Computed values

Q: What does PBE give for a substitutional Mo impurity (Mo<sub>Ta</sub>) in Ta (No. 229) (with 3.12% molybdenum)?
A: The density of states within about 0.4 eV of the Fermi level is 1.253 states/eV per atom.

Q: What does LDA give for TaNbW2CN3 (P4mm)?
A: The density of states within about 0.4 eV of the Fermi level is 0.372 states/eV per atom and the energy of mixing from TaNb3CN3 and TaW3CN3 in the P4mm structure is -5.190 meV/atom.

Task: estimate the r2SCAN result for a neutral Ge-on-Si antisite (Ge<sub>Si</sub>) in Ge<sub>2</sub>SiSn (No. 160) (supercell size: 28 atoms).
Answer: density of states within about 0.4 eV of the Fermi level 0.050 states/eV per atom

Q: What does r2SCAN give for a neutral Sn-on-Mg antisite (Sn<sub>Mg</sub>) in a sheet of MgSnTe<sub>4</sub>Ti (supercell size: 28 atoms)?
A: The density of states within about 0.4 eV of the Fermi level is 0.453 states/eV per atom, the spin polarisation near the Fermi level is 46.77 %, the net spin moment of the cell is 2.778 μB and the largest spin moment on one atom is 0.596 μB.

Task: estimate the r2SCAN result for In3NAsSb (P3m1).
Answer: density of states within about 0.4 eV of the Fermi level 0.150 states/eV per atom

Task: estimate the PBE result for Si4GeC3 (Cmm2) (under -3% of biaxial strain in the (110) plane (on the ordered crystal's own axes)) (remark: doubtful).
Answer: density of states within about 0.4 eV of the Fermi level 0.137 states/eV per atom

Q: What does PBE+D3(BJ) give for NbSSe (No. 164) (remark: doubtful)?
A: The density of states within about 0.4 eV of the Fermi level is 0.684 states/eV per atom.

Q: What does PBEsol give for HfN<sub>4</sub>Ti<sub>3</sub> (No. 12)?
A: The density of states within about 0.4 eV of the Fermi level is 0.397 states/eV per atom.

Task: estimate the LDA result for a Sn-for-Al substitution (Sn<sub>Al</sub>) (10-fold site) in Al<sub>4</sub>CuPt (No. 166) (1 of 16 replaced).
Answer: density of states within about 0.4 eV of the Fermi level 0.336 states/eV per atom

Task: estimate the LDA result for Ga substituting for Al in CaAl2Si2 (P-3m1) (25% Ga).
Answer: density of states within about 0.4 eV of the Fermi level 0.164 states/eV per atom

Task: estimate the PBE+D3(BJ) result for a Br-for-S substitution (Br<sub>S</sub>) (next to 3 W) in NbS<sub>4</sub>W (No. 187) (1 of 16 replaced).
Answer: density of states within about 0.4 eV of the Fermi level 0.355 states/eV per atom

Q: What does PBEsol give for a neutral Ag vacancy (6-fold site) in SrAg4AsSb (R3m) (28-atom cell)?
A: The density of states within about 0.4 eV of the Fermi level is 0.176 states/eV per atom.